Relaxed structures from a DFT study of Pt on Si's site next to S on Si's site in Si (Fd-3m)

They can include metastable forms and reference structures, such as a clean host or a free molecule. Learned potentials proposed many of the starting structures, and made any amorphous part.

A periodic cell (PtSSi214, charge -2), relaxed in HSE06:
216
Lattice="16.3327 0 0 0 0 16.3327 0 -16.3327 0" pbc="T T T"
Si 11.294 -15.927 0.477
Si 6.377 -4.511 0.532
Si 0.674 -15.657 0.673
Si 6.202 -15.7 0.672
Si 8.836 -12.96 0.672
Si 14.227 -12.994 0.658
Si 3.42 -12.948 0.686
Si 0.681 -10.207 0.672
Si 6.129 -10.201 0.674
Si 11.564 -10.215 0.673
Si 8.855 -7.456 0.672
Si 14.273 -7.469 0.686
Si 3.468 -7.421 0.656
Si 0.688 -4.76 0.675
Si 11.522 -4.687 0.672
Si 14.261 -2.053 0.672
Si 3.432 -2.033 0.672
S 8.78 -2.108 1.365
Si 10.232 -14.371 1.953
Si 4.801 -14.333 2.036
Si 15.635 -14.297 2.031
Si 2.048 -11.573 2.037
Si 7.491 -11.576 2.027
Si 12.924 -11.586 2.031
Si 4.779 -8.821 2.03
Si 10.207 -8.839 2.028
Si 15.648 -8.841 2.037
Si 2.068 -6.109 2.03
Si 12.888 -6.088 2.036
Si 7.507 -6.036 1.988
Si 4.852 -3.382 1.988
Si 15.645 -3.397 2.027
Si 2.049 -0.682 2.028
Si 12.85 -0.656 1.953
Si 10.266 -3.434 2.281
Si 7.455 -0.622 2.282
Si 3.399 -15.653 3.404
Si 14.248 -15.67 3.354
Si 11.551 -12.973 3.354
Si 0.669 -12.931 3.391
Si 6.128 -12.93 3.397
Si 3.409 -10.193 3.386
Si 8.846 -10.206 3.388
Si 14.291 -10.219 3.391
Si 0.696 -7.48 3.386
Si 11.569 -7.49 3.404
Si 6.149 -7.432 3.358
Si 14.291 -4.761 3.397
Si 3.457 -4.739 3.358
Si 0.682 -2.042 3.388
Si 8.891 -15.577 3.475
Si 8.844 -4.82 3.501
Si 6.069 -2.044 3.501
Si 11.644 -1.997 3.475
Si 12.924 -14.297 4.743
Si 4.761 -11.563 4.749
Si 10.208 -11.591 4.731
Si 7.49 -8.822 4.733
Si 4.775 -6.113 4.748
Si 15.658 -6.127 4.749
Si 2.067 -3.398 4.733
Si 15.63 -0.681 4.731
Si 2.031 -14.288 4.756
Si 7.48 -14.256 4.802
Si 15.648 -11.573 4.762
Si 12.933 -8.858 4.756
Si 2.044 -8.845 4.756
Si 10.223 -6.171 4.821
Si 7.483 -3.405 4.81
Si 12.966 -3.408 4.802
Si 4.718 -0.666 4.821
Si 10.222 -0.667 4.807
Si 0.655 -15.655 6.105
Si 6.119 -15.64 6.144
Si 11.584 -15.637 6.149
Si 3.397 -12.924 6.115
Si 8.852 -12.907 6.144
Si 14.282 -12.94 6.118
Si 0.681 -10.208 6.12
Si 6.127 -10.189 6.098
Si 11.567 -10.234 6.105
Si 3.409 -7.479 6.11
Si 14.297 -7.492 6.115
Si 0.7 -4.761 6.098
Si 6.118 -4.771 6.147
Si 11.581 -4.769 6.144
Si 14.315 -2.037 6.144
Si 8.845 -7.519 6.156
Si 3.37 -2.043 6.156
Si 8.852 -2.036 6.152
Si 4.751 -14.277 7.492
Si 10.21 -14.281 7.501
Si 15.639 -14.298 7.487
Si 2.038 -11.569 7.486
Si 12.923 -11.582 7.487
Si 7.481 -11.542 7.48
Si 10.211 -8.89 7.492
Si 15.652 -8.85 7.486
Si 4.765 -8.844 7.475
Si 2.045 -6.123 7.475
Si 7.487 -6.133 7.499
Si 12.944 -6.137 7.492
Si 4.755 -3.402 7.499
Si 10.217 -3.405 7.501
Si 15.679 -3.407 7.48
Si 1.998 -0.677 7.492
Si 7.483 -0.672 7.501
Si 12.94 -0.679 7.501
Si 3.374 -15.647 8.833
Si 0.672 -12.934 8.844
Si 6.12 -12.905 8.836
Si 3.403 -10.204 8.843
Si 14.288 -10.216 8.844
Si 0.684 -7.485 8.843
Si 11.574 -7.515 8.833
Si 14.316 -4.769 8.836
Si 14.289 -15.653 8.873
Si 8.849 -15.646 8.859
Si 11.568 -12.933 8.873
Si 8.848 -10.227 8.87
Si 6.123 -7.494 8.852
Si 3.394 -4.766 8.852
Si 8.849 -4.768 8.855
Si 0.661 -2.04 8.87
Si 6.121 -2.04 8.855
Si 11.576 -2.039 8.858
Si 2.027 -14.292 10.215
Si 7.479 -14.265 10.193
Si 12.913 -14.308 10.24
Si 4.76 -11.56 10.215
Si 10.196 -11.592 10.245
Si 15.643 -11.578 10.211
Si 7.487 -8.855 10.212
Si 12.93 -8.862 10.215
Si 2.043 -8.846 10.209
Si 10.219 -6.151 10.186
Si 4.761 -6.128 10.208
Si 15.661 -6.129 10.215
Si 2.034 -3.401 10.212
Si 7.496 -3.392 10.216
Si 12.956 -3.41 10.193
Si 4.738 -0.669 10.186
Si 10.207 -0.681 10.221
Si 15.63 -0.692 10.245
Si 6.1 -15.625 11.516
Si 11.596 -4.789 11.516
Si 0.672 -15.655 11.587
Si 11.553 -15.669 11.616
Si 8.845 -12.968 11.612
Si 3.393 -12.926 11.572
Si 14.284 -12.937 11.582
Si 0.676 -10.212 11.566
Si 6.127 -10.206 11.584
Si 11.566 -10.217 11.587
Si 3.403 -7.486 11.576
Si 8.852 -7.493 11.559
Si 14.295 -7.496 11.572
Si 0.683 -4.762 11.584
Si 6.126 -4.763 11.557
Si 3.396 -2.037 11.559
Si 8.851 -2.038 11.588
Si 14.254 -2.043 11.612
Si 4.765 -14.281 12.923
Si 2.031 -11.568 12.936
Si 7.481 -11.576 12.944
Si 15.653 -8.857 12.936
Si 4.767 -8.837 12.945
Si 10.208 -8.84 12.941
Si 2.052 -6.121 12.945
Si 7.495 -6.125 12.908
Si 12.941 -6.124 12.923
Si 4.764 -3.394 12.908
Si 10.289 -3.417 12.873
Si 15.645 -3.408 12.944
Si 2.048 -0.68 12.941
Si 7.471 -0.6 12.873
Si 10.144 -14.374 13.003
Si 15.628 -14.309 12.951
Si 12.912 -11.593 12.951
Si 12.847 -0.745 13.003
Si 8.887 -4.743 14.19
Si 6.145 -2.001 14.191
Si 3.425 -15.653 14.297
Si 14.242 -15.676 14.294
Si 11.545 -12.979 14.294
Si 0.671 -12.939 14.296
Si 6.107 -12.922 14.309
Si 3.395 -10.2 14.296
Si 8.849 -10.21 14.299
Si 14.282 -10.218 14.296
Si 0.688 -7.494 14.296
Si 6.137 -7.46 14.291
Si 11.569 -7.463 14.297
Si 3.429 -4.751 14.291
Si 14.299 -4.781 14.308
Si 0.679 -2.04 14.299
Si 8.842 -15.791 14.4
Si 11.43 -2.046 14.4
Si 7.876 -3.012 15.402
Si 7.495 -14.304 15.606
Si 10.192 -6.08 15.632
Si 12.917 -3.394 15.606
Si 4.808 -0.697 15.632
Si 12.808 -14.414 15.683
Si 2.047 -14.297 15.652
Si 4.751 -11.559 15.653
Si 10.203 -11.589 15.653
Si 15.625 -11.596 15.661
Si 2.068 -8.82 15.659
Si 7.493 -8.831 15.651
Si 12.924 -8.842 15.652
Si 15.663 -6.137 15.653
Si 4.884 -6.005 15.665
Si 2.057 -3.396 15.651
Si 15.632 -0.685 15.653
Pt 9.733 -1.156 15.756
